Relaxed structures from a DFT study of these cases:
- bis(acetylacetonato)dioxomolybdenum adsorbed on Si(100)-(2×1), with one H on each dimer atom
- the reaction MoO2(acac)2 → MoC10H14O5* + O* (MoO2(acac)2 = bis(acetylacetonato)dioxomolybdenum) on Si(100)-(2×1), with one H on each dimer atom
- the reaction Si-H* + MoO2(acac)2 → Si-(MoO2(acac)2·H)* (MoO2(acac)2 = bis(acetylacetonato)dioxomolybdenum) on Si(100)-(2×1), with one H on each dimer atom
- the reaction MoO2(acac)2 → MoO2(acac)* + acac* (opening one of the surface's Si-Si bonds; MoO2(acac)2 = bis(acetylacetonato)dioxomolybdenum) on Si(100)-(2×1), with one H on each dimer atom
- the reaction Si-H* + MoO2(acac)2 → Si-MoO2(acac)* + Hacac (MoO2(acac)2 = bis(acetylacetonato)dioxomolybdenum) on Si(100)-(2×1), with one H on each dimer atom

They can include metastable forms and reference structures, such as a clean host or a free molecule. Learned potentials proposed many of the starting structures, and made any amorphous part.

A slab (C10H62MoO6Si112), relaxed in r2SCAN+rVV10 with the first 64 atoms held:
191
Lattice="15.3747 0 0 0 15.3747 0 0 0 32.5" pbc="T T F"
H 1.14 0 6.005
H 2.704 0 6.005
H 4.983 0 6.005
H 6.548 0 6.005
H 8.827 0 6.005
H 10.392 0 6.005
H 12.67 0 6.005
H 14.235 0 6.005
H 1.136 3.844 6
H 2.707 3.844 6
H 4.98 3.844 6
H 6.551 3.844 6
H 8.824 3.844 6
H 10.394 3.844 6
H 12.668 3.844 6
H 14.238 3.844 6
H 1.14 7.687 6.005
H 2.704 7.687 6.005
H 4.983 7.687 6.005
H 6.548 7.687 6.005
H 8.827 7.687 6.005
H 10.392 7.687 6.005
H 12.67 7.687 6.005
H 14.235 7.687 6.005
H 1.136 11.531 6
H 2.707 11.531 6
H 4.98 11.531 6
H 6.551 11.531 6
H 8.824 11.531 6
H 10.394 11.531 6
H 12.668 11.531 6
H 14.238 11.531 6
Si 0 0 6.928
Si 3.844 0 6.928
Si 7.687 0 6.928
Si 11.531 0 6.928
Si 0 3.844 6.928
Si 3.844 3.844 6.928
Si 7.687 3.844 6.928
Si 11.531 3.844 6.928
Si 0 7.687 6.928
Si 3.844 7.687 6.928
Si 7.687 7.687 6.928
Si 11.531 7.687 6.928
Si 0 11.531 6.928
Si 3.844 11.531 6.928
Si 7.687 11.531 6.928
Si 11.531 11.531 6.928
Si 0 1.922 8.287
Si 3.844 1.922 8.287
Si 7.687 1.922 8.287
Si 11.531 1.922 8.287
Si 0 5.766 8.287
Si 3.844 5.766 8.287
Si 7.687 5.766 8.287
Si 11.531 5.766 8.287
Si 0 9.609 8.287
Si 3.844 9.609 8.287
Si 7.687 9.609 8.287
Si 11.531 9.609 8.287
Si 0 13.453 8.287
Si 3.844 13.453 8.287
Si 7.687 13.453 8.287
Si 11.531 13.453 8.287
Si 1.926 1.948 9.634
Si 5.766 1.956 9.643
Si 9.608 1.953 9.64
Si 13.451 1.956 9.646
Si 1.92 5.741 9.648
Si 5.765 5.734 9.643
Si 13.452 5.729 9.645
Si 5.765 9.646 9.642
Si 13.451 9.645 9.644
Si 1.925 13.422 9.638
Si 5.765 13.421 9.645
Si 9.605 13.429 9.636
Si 13.453 13.425 9.644
Si 9.612 5.741 9.65
Si 1.918 9.629 9.652
Si 9.616 9.625 9.658
Si 5.766 0.002 10.917
Si 9.61 0.002 10.919
Si 13.451 0.002 10.922
Si 5.765 7.691 10.912
Si 13.458 7.689 10.914
Si 1.922 15.373 10.914
Si 1.892 7.683 10.955
Si 9.65 7.675 10.968
Si 1.935 3.835 11.059
Si 5.767 3.844 11.083
Si 9.606 3.843 11.073
Si 13.456 3.842 11.089
Si 1.929 11.535 11.071
Si 5.761 11.533 11.087
Si 9.591 11.542 11.063
Si 13.451 11.536 11.082
Si 3.843 0.002 12.231
Si 7.688 0.004 12.234
Si 11.528 0.004 12.241
Si 3.841 7.686 12.232
Si 7.689 7.693 12.229
Si 0.002 15.37 12.233
Si 11.601 7.667 12.305
Si 15.327 7.659 12.285
Si 3.844 3.845 12.477
Si 7.689 3.847 12.48
Si 0.032 3.853 12.451
Si 11.515 3.855 12.478
Si 0.014 11.543 12.467
Si 3.838 11.529 12.489
Si 7.683 11.539 12.486
Si 11.504 11.566 12.452
Si 0.004 1.826 13.7
Si 3.842 1.817 13.722
Si 7.688 1.82 13.725
Si 11.527 1.829 13.72
Si 3.837 5.874 13.721
Si 7.679 5.881 13.716
Si 0.025 9.519 13.714
Si 3.835 9.495 13.731
Si 7.677 9.506 13.723
Si 11.478 9.554 13.696
Si 3.843 13.564 13.724
Si 7.69 13.568 13.729
Si 11.526 13.567 13.739
Si 15.371 13.559 13.73
Si 11.566 5.841 13.802
Si 15.306 5.831 13.752
Si 1.914 1.209 14.934
Si 5.764 1.208 14.94
Si 9.611 1.21 14.942
Si 13.458 1.22 14.918
Si 1.894 6.448 14.916
Si 5.759 6.481 14.939
Si 9.595 6.496 14.93
Si 5.759 8.888 14.945
Si 1.92 14.175 14.939
Si 5.764 14.175 14.942
Si 13.452 14.197 14.939
Si 1.92 8.863 14.954
Si 9.591 8.902 14.95
Si 13.423 9.592 14.981
Si 9.606 14.176 14.959
H 13.737 3.887 15.124
Si 13.426 5.34 15.232
H 13.922 11.284 15.61
H 1.913 1.742 16.331
H 5.763 1.741 16.337
H 9.606 1.749 16.338
H 13.464 1.715 16.328
H 1.949 5.928 16.317
H 5.767 5.947 16.335
H 9.522 6.01 16.339
H 5.763 9.422 16.341
H 9.594 9.426 16.347
H 1.931 13.642 16.335
H 5.761 13.644 16.339
H 1.916 9.402 16.351
H 9.594 13.653 16.355
H 13.462 13.741 16.357
O 12.129 4.812 16.529
O 14.294 6.165 16.5
O 13.333 8.897 16.479
O 11.581 11.552 17.002
Mo 13.07 10.804 17.08
C 11.949 5.219 17.722
C 13.991 6.504 17.725
H 10.16 4.063 17.794
H 15.346 8.12 17.804
O 14.643 11.946 17.83
C 12.83 6.109 18.35
C 15.065 7.262 18.414
C 10.78 4.656 18.461
H 0.571 6.618 18.497
H 1.571 12.858 18.729
H 0.332 14.091 18.788
H 10.189 5.458 18.907
O 13.102 9.884 18.958
C 14.991 12.113 19.052
H 11.14 4.024 19.277
C 0.663 13.161 19.255
H 12.634 6.434 19.36
H 14.756 7.59 19.402
C 13.589 10.337 20.046
C 14.49 11.401 20.143
H 0.889 13.327 20.305
H 14.856 11.663 21.125
H 13.283 8.552 21.165
C 13.138 9.627 21.286
H 12.064 9.787 21.407
H 13.657 9.971 22.177

A slab (C5H54MoO4Si112), relaxed in r2SCAN+rVV10 with the first 64 atoms held:
176
Lattice="15.3747 0 0 0 15.3747 0 0 0 32.5" pbc="T T F"
H 1.14 0 6.006
H 2.704 0 6.006
H 4.983 0 6.006
H 6.548 0 6.006
H 8.827 0 6.006
H 10.392 0 6.006
H 12.67 0 6.006
H 14.235 0 6.006
H 1.136 3.844 6
H 2.707 3.844 6
H 4.98 3.844 6
H 6.551 3.844 6
H 8.824 3.844 6
H 10.394 3.844 6
H 12.668 3.844 6
H 14.238 3.844 6
H 1.14 7.687 6.006
H 2.704 7.687 6.006
H 4.983 7.687 6.006
H 6.548 7.687 6.006
H 8.827 7.687 6.006
H 10.392 7.687 6.006
H 12.67 7.687 6.006
H 14.235 7.687 6.006
H 1.136 11.531 6
H 2.707 11.531 6
H 4.98 11.531 6
H 6.551 11.531 6
H 8.824 11.531 6
H 10.394 11.531 6
H 12.668 11.531 6
H 14.238 11.531 6
Si 0 0 6.928
Si 3.844 0 6.928
Si 7.687 0 6.928
Si 11.531 0 6.928
Si 0 3.844 6.928
Si 3.844 3.844 6.928
Si 7.687 3.844 6.928
Si 11.531 3.844 6.928
Si 0 7.687 6.928
Si 3.844 7.687 6.928
Si 7.687 7.687 6.928
Si 11.531 7.687 6.928
Si 0 11.531 6.928
Si 3.844 11.531 6.928
Si 7.687 11.531 6.928
Si 11.531 11.531 6.928
Si 0 1.922 8.287
Si 3.844 1.922 8.287
Si 7.687 1.922 8.287
Si 11.531 1.922 8.287
Si 0 5.766 8.287
Si 3.844 5.766 8.287
Si 7.687 5.766 8.287
Si 11.531 5.766 8.287
Si 0 9.609 8.287
Si 3.844 9.609 8.287
Si 7.687 9.609 8.287
Si 11.531 9.609 8.287
Si 0 13.453 8.287
Si 3.844 13.453 8.287
Si 7.687 13.453 8.287
Si 11.531 13.453 8.287
Si 13.455 1.95 9.645
Si 1.922 1.95 9.646
Si 5.766 1.96 9.642
Si 9.609 1.957 9.638
Si 1.924 5.733 9.645
Si 5.764 5.736 9.647
Si 9.607 5.733 9.641
Si 13.453 5.732 9.643
Si 1.921 9.644 9.647
Si 5.764 9.645 9.646
Si 9.609 9.642 9.642
Si 13.453 9.641 9.645
Si 1.922 13.419 9.647
Si 5.765 13.421 9.646
Si 9.609 13.42 9.642
Si 13.454 13.418 9.645
Si 5.77 0.006 10.912
Si 9.611 0.004 10.909
Si 1.924 7.689 10.92
Si 5.76 7.691 10.922
Si 9.603 7.687 10.915
Si 13.453 7.686 10.918
Si 1.926 15.371 10.925
Si 13.462 15.369 10.924
Si 1.929 3.841 11.083
Si 5.764 3.846 11.088
Si 9.602 3.844 11.079
Si 13.453 3.842 11.081
Si 1.921 11.531 11.094
Si 5.76 11.533 11.09
Si 9.609 11.529 11.083
Si 13.454 11.53 11.088
Si 3.854 0.008 12.234
Si 7.693 0.008 12.223
Si 11.531 0.002 12.225
Si 0 7.684 12.235
Si 3.841 7.697 12.244
Si 7.684 7.69 12.235
Si 11.526 7.683 12.226
Si 0.008 15.36 12.25
Si 0.005 3.838 12.475
Si 3.846 3.84 12.496
Si 7.685 3.842 12.488
Si 11.524 3.841 12.472
Si 3.839 11.539 12.502
Si 7.688 11.531 12.482
Si 11.531 11.531 12.485
Si 15.37 11.526 12.498
Si 0.01 1.815 13.72
Si 3.853 1.808 13.742
Si 7.679 1.812 13.728
Si 11.523 1.818 13.715
Si 0.007 5.863 13.718
Si 3.843 5.877 13.729
Si 7.682 5.875 13.726
Si 11.52 5.865 13.713
Si 0 9.492 13.736
Si 3.839 9.508 13.746
Si 7.681 9.503 13.729
Si 11.524 9.495 13.721
Si 3.85 13.578 13.729
Si 7.684 13.567 13.705
Si 11.524 13.566 13.72
Si 0.001 13.545 13.759
Si 1.92 1.2 14.95
Si 9.606 1.206 14.938
Si 13.451 1.23 14.925
Si 1.92 6.481 14.949
Si 5.764 6.488 14.949
Si 9.606 6.48 14.942
Si 13.449 6.451 14.923
Si 9.605 8.888 14.943
Si 13.443 8.85 14.923
Si 9.6 14.173 14.933
Si 13.439 14.204 14.931
Si 5.773 1.189 14.967
Si 1.918 8.891 14.964
Si 5.763 8.898 14.959
Si 1.919 14.166 14.969
Si 5.782 14.157 14.954
H 1.904 1.748 16.338
H 9.614 1.737 16.335
H 13.447 1.75 16.326
H 1.915 5.937 16.34
H 5.767 5.947 16.342
H 9.612 5.945 16.337
H 13.446 5.928 16.323
H 13.42 9.325 16.337
H 9.615 9.422 16.339
H 5.856 13.572 16.319
H 9.601 13.635 16.328
H 13.398 13.738 16.346
H 5.788 1.738 16.353
H 1.902 9.417 16.361
H 5.773 9.428 16.354
H 13.895 11.487 16.88
O 3.539 11.974 16.985
Mo 2.642 13.363 17.345
O 3.656 14.731 17.279
O 0.662 12.596 17.38
C 13.97 11.606 17.956
H 13.083 12.112 18.34
C 15.206 12.362 18.315
H 14.007 10.617 18.422
O 2.209 13.595 19.299
C 0.042 12.735 19.651
C 1.22 13.31 20.081
H 14.648 12.514 20.377
C 1.459 13.646 21.515
H 1.691 14.709 21.601
H 2.336 13.101 21.87
H 0.601 13.404 22.137

A slab (C5H54MoO4Si112), relaxed in r2SCAN+rVV10 with the first 64 atoms held:
176
Lattice="15.3747 0 0 0 15.3747 0 0 0 32.5" pbc="T T F"
H 1.14 0 6.006
H 2.704 0 6.006
H 4.983 0 6.006
H 6.548 0 6.006
H 8.827 0 6.006
H 10.392 0 6.006
H 12.67 0 6.006
H 14.235 0 6.006
H 1.136 3.844 6
H 2.707 3.844 6
H 4.98 3.844 6
H 6.551 3.844 6
H 8.824 3.844 6
H 10.394 3.844 6
H 12.668 3.844 6
H 14.238 3.844 6
H 1.14 7.687 6.006
H 2.704 7.687 6.006
H 4.983 7.687 6.006
H 6.548 7.687 6.006
H 8.827 7.687 6.006
H 10.392 7.687 6.006
H 12.67 7.687 6.006
H 14.235 7.687 6.006
H 1.136 11.531 6
H 2.707 11.531 6
H 4.98 11.531 6
H 6.551 11.531 6
H 8.824 11.531 6
H 10.394 11.531 6
H 12.668 11.531 6
H 14.238 11.531 6
Si 0 0 6.928
Si 3.844 0 6.928
Si 7.687 0 6.928
Si 11.531 0 6.928
Si 0 3.844 6.928
Si 3.844 3.844 6.928
Si 7.687 3.844 6.928
Si 11.531 3.844 6.928
Si 0 7.687 6.928
Si 3.844 7.687 6.928
Si 7.687 7.687 6.928
Si 11.531 7.687 6.928
Si 0 11.531 6.928
Si 3.844 11.531 6.928
Si 7.687 11.531 6.928
Si 11.531 11.531 6.928
Si 0 1.922 8.287
Si 3.844 1.922 8.287
Si 7.687 1.922 8.287
Si 11.531 1.922 8.287
Si 0 5.766 8.287
Si 3.844 5.766 8.287
Si 7.687 5.766 8.287
Si 11.531 5.766 8.287
Si 0 9.609 8.287
Si 3.844 9.609 8.287
Si 7.687 9.609 8.287
Si 11.531 9.609 8.287
Si 0 13.453 8.287
Si 3.844 13.453 8.287
Si 7.687 13.453 8.287
Si 11.531 13.453 8.287
Si 1.922 1.95 9.646
Si 13.455 1.95 9.645
Si 5.766 1.96 9.642
Si 9.609 1.956 9.639
Si 1.923 5.733 9.645
Si 5.765 5.735 9.646
Si 9.607 5.733 9.641
Si 13.453 5.732 9.642
Si 1.921 9.644 9.647
Si 5.764 9.645 9.646
Si 9.609 9.642 9.642
Si 13.453 9.641 9.645
Si 1.922 13.419 9.647
Si 5.765 13.421 9.645
Si 9.609 13.419 9.643
Si 13.453 13.418 9.645
Si 5.77 0.006 10.912
Si 9.61 0.003 10.91
Si 1.923 7.689 10.92
Si 5.761 7.691 10.921
Si 9.603 7.687 10.914
Si 13.453 7.686 10.918
Si 1.926 15.371 10.926
Si 13.461 15.369 10.923
Si 1.93 3.841 11.082
Si 5.764 3.846 11.087
Si 9.601 3.844 11.078
Si 13.453 3.842 11.08
Si 1.92 11.532 11.095
Si 5.761 11.533 11.09
Si 9.609 11.53 11.084
Si 13.454 11.53 11.088
Si 3.855 0.009 12.233
Si 7.692 0.007 12.225
Si 11.531 0.001 12.225
Si 0 7.685 12.235
Si 3.841 7.696 12.243
Si 7.684 7.69 12.235
Si 11.525 7.683 12.225
Si 0.007 15.359 12.249
Si 0.005 3.84 12.472
Si 3.846 3.841 12.495
Si 7.685 3.842 12.487
Si 11.523 3.841 12.47
Si 3.84 11.538 12.5
Si 7.688 11.532 12.483
Si 11.531 11.531 12.486
Si 15.37 11.526 12.5
Si 0.008 1.817 13.716
Si 3.854 1.809 13.741
Si 7.678 1.812 13.728
Si 11.522 1.818 13.713
Si 0.007 5.863 13.717
Si 3.843 5.877 13.728
Si 7.682 5.874 13.725
Si 11.52 5.865 13.711
Si -0.001 9.492 13.738
Si 3.839 9.507 13.743
Si 7.681 9.503 13.729
Si 11.523 9.494 13.72
Si 3.853 13.577 13.727
Si 7.684 13.567 13.708
Si 11.524 13.567 13.722
Si 0.001 13.546 13.762
Si 1.919 1.205 14.945
Si 9.606 1.206 14.938
Si 13.452 1.233 14.923
Si 13.449 6.448 14.921
Si 1.92 6.481 14.948
Si 5.764 6.488 14.949
Si 9.606 6.479 14.941
Si 13.441 8.846 14.923
Si 9.605 8.887 14.943
Si 9.601 14.173 14.935
Si 13.439 14.208 14.934
Si 5.772 1.19 14.968
Si 1.919 8.891 14.964
Si 5.763 8.897 14.958
Si 1.924 14.171 14.963
Si 5.781 14.158 14.957
H 9.615 1.739 16.334
H 1.898 1.752 16.333
H 13.449 1.756 16.323
H 1.915 5.937 16.339
H 5.767 5.947 16.341
H 9.612 5.943 16.335
H 13.445 5.926 16.321
H 13.412 9.315 16.337
H 9.615 9.421 16.338
H 5.846 13.573 16.323
H 9.603 13.636 16.329
H 5.789 1.741 16.354
H 1.908 9.42 16.36
H 5.772 9.428 16.352
H 13.391 13.747 16.351
H 13.883 11.497 16.832
O 3.511 12.048 17.14
O 3.646 14.805 17.259
O 0.657 12.613 17.367
Mo 2.607 13.458 17.372
C 13.98 11.587 17.91
H 14.167 10.589 18.319
H 13.051 11.954 18.346
C 15.137 12.461 18.257
O 2.036 13.869 19.259
C 15.227 13.019 19.543
C 0.984 13.672 19.986
H 14.404 12.876 20.228
H 1.256 15.283 21.33
C 1.094 14.205 21.375
H 1.97 13.773 21.862
H 0.204 13.995 21.963

A slab (C10H62MoO6Si112), relaxed in r2SCAN+rVV10 with the first 64 atoms held:
191
Lattice="15.3747 0 0 0 15.3747 0 0 0 32.5" pbc="T T F"
H 1.14 0 6.005
H 2.704 0 6.005
H 4.983 0 6.005
H 6.548 0 6.005
H 8.827 0 6.005
H 10.392 0 6.005
H 12.67 0 6.005
H 14.235 0 6.005
H 1.136 3.844 6
H 2.707 3.844 6
H 4.98 3.844 6
H 6.551 3.844 6
H 8.824 3.844 6
H 10.394 3.844 6
H 12.668 3.844 6
H 14.238 3.844 6
H 1.14 7.687 6.005
H 2.704 7.687 6.005
H 4.983 7.687 6.005
H 6.548 7.687 6.005
H 8.827 7.687 6.005
H 10.392 7.687 6.005
H 12.67 7.687 6.005
H 14.235 7.687 6.005
H 1.136 11.531 6
H 2.707 11.531 6
H 4.98 11.531 6
H 6.551 11.531 6
H 8.824 11.531 6
H 10.394 11.531 6
H 12.668 11.531 6
H 14.238 11.531 6
Si 0 0 6.928
Si 3.844 0 6.928
Si 7.687 0 6.928
Si 11.531 0 6.928
Si 0 3.844 6.928
Si 3.844 3.844 6.928
Si 7.687 3.844 6.928
Si 11.531 3.844 6.928
Si 0 7.687 6.928
Si 3.844 7.687 6.928
Si 7.687 7.687 6.928
Si 11.531 7.687 6.928
Si 0 11.531 6.928
Si 3.844 11.531 6.928
Si 7.687 11.531 6.928
Si 11.531 11.531 6.928
Si 0 1.922 8.287
Si 3.844 1.922 8.287
Si 7.687 1.922 8.287
Si 11.531 1.922 8.287
Si 0 5.766 8.287
Si 3.844 5.766 8.287
Si 7.687 5.766 8.287
Si 11.531 5.766 8.287
Si 0 9.609 8.287
Si 3.844 9.609 8.287
Si 7.687 9.609 8.287
Si 11.531 9.609 8.287
Si 0 13.453 8.287
Si 3.844 13.453 8.287
Si 7.687 13.453 8.287
Si 11.531 13.453 8.287
Si 1.922 1.955 9.643
Si 5.767 1.956 9.645
Si 9.606 1.95 9.649
Si 13.453 1.955 9.642
Si 1.921 5.735 9.642
Si 5.767 5.734 9.646
Si 9.609 5.733 9.644
Si 13.454 5.733 9.643
Si 1.92 9.638 9.64
Si 5.767 9.642 9.645
Si 9.61 9.64 9.643
Si 13.453 9.643 9.645
Si 1.922 13.422 9.644
Si 5.768 13.421 9.646
Si 9.606 13.426 9.649
Si 13.454 13.418 9.642
Si 1.924 0.002 10.92
Si 5.773 0.002 10.92
Si 9.592 0.001 10.939
Si 13.451 -0.001 10.912
Si 1.923 7.687 10.919
Si 5.768 7.689 10.921
Si 9.61 7.687 10.919
Si 13.455 7.687 10.917
Si 1.919 3.847 11.081
Si 5.768 3.844 11.087
Si 9.611 3.845 11.084
Si 13.454 3.845 11.083
Si 1.914 11.526 11.075
Si 5.77 11.531 11.087
Si 9.614 11.529 11.081
Si 13.451 11.531 11.087
Si 3.854 0.004 12.229
Si 15.372 0.002 12.23
Si 0.001 7.688 12.234
Si 3.845 7.688 12.236
Si 7.69 7.689 12.239
Si 11.534 7.685 12.232
Si 11.531 15.372 12.227
Si 7.667 0.009 12.275
Si 0 3.844 12.486
Si 3.84 3.848 12.478
Si 7.692 3.843 12.488
Si 11.534 3.84 12.483
Si -0.001 11.532 12.486
Si 3.834 11.521 12.469
Si 7.698 11.528 12.484
Si 11.53 11.535 12.49
Si 3.834 1.815 13.713
Si 11.529 1.807 13.715
Si 15.373 1.813 13.725
Si 0.001 5.874 13.727
Si 3.846 5.874 13.729
Si 7.688 5.874 13.728
Si 11.534 5.87 13.723
Si 0.001 9.501 13.727
Si 3.845 9.502 13.729
Si 7.693 9.502 13.735
Si 11.535 9.499 13.723
Si 7.706 13.548 13.742
Si 3.813 13.554 13.692
Si 11.524 13.568 13.729
Si 15.369 13.565 13.723
Si 7.701 1.831 13.763
Si 1.919 1.208 14.944
Si 13.449 1.207 14.939
Si 1.923 6.483 14.947
Si 9.613 6.473 14.945
Si 13.453 6.482 14.945
Si 1.923 8.893 14.948
Si 9.62 8.88 14.944
Si 13.454 8.89 14.945
Si 1.913 14.178 14.939
Si 13.449 14.174 14.943
Si 9.632 1.221 14.977
Si 5.767 6.484 14.95
Si 5.767 8.895 14.952
Si 5.737 13.815 15.001
Si 9.62 14.185 14.975
Si 5.749 1.542 15.053
O 5.737 15.351 15.732
H 5.673 12.808 16.084
H 5.675 2.526 16.153
H 1.924 1.744 16.336
H 13.447 1.744 16.333
H 1.923 5.949 16.342
H 5.765 5.947 16.344
H 9.614 5.942 16.34
H 13.454 5.947 16.34
H 1.924 9.429 16.343
H 5.762 9.436 16.345
H 9.639 9.4 16.344
H 13.452 9.426 16.34
H 1.915 13.644 16.331
H 13.453 13.638 16.337
H 9.707 1.782 16.35
H 9.649 13.638 16.361
H 8.197 11.254 16.993
O 7.433 1.186 17.553
O 7.248 13.649 17.943
Mo 6.307 0.016 18.012
H 2.554 12.375 17.999
C 8.035 11.434 18.062
C 6.943 12.44 18.235
O 4.598 14.146 18.234
O 4.769 1.413 18.275
H 7.785 10.482 18.528
H 8.974 11.811 18.47
H 3.16 3.327 18.595
C 5.642 12.051 18.596
C 4.54 12.896 18.563
H 5.482 11.013 18.855
C 3.176 12.377 18.898
H 2.175 1.923 18.969
C 3.007 2.535 19.328
H 3.208 11.368 19.305
C 4.234 1.675 19.396
H 2.695 13.048 19.613
O 6.538 15.212 20.034
H 2.739 2.959 20.293
C 4.7 1.242 20.651
C 5.797 0.424 20.906
H 4.16 1.606 21.514
C 6.197 0.14 22.322
H 7.214 0.505 22.483
H 6.222 14.434 22.474
H 5.529 0.6 23.046
